According to PBE, magnesium arsenide in P3̄m1 (on the lattice of Mg3P2) has a theoretical electronic band gap of 0.87 eV. Measurements on unstrained Mg3As2 (cubic, Ia-3) find a band gap of 2.6 eV.